Task: estimate the LDA (VWN) result for D03 Fe3Ga.
Answer: largest spin moment on one atom 2.359 μB
When Fe3Ga (Fm-3m) is measured, the ordered moment is 2.18 μB (for Fe, 298 K, site D).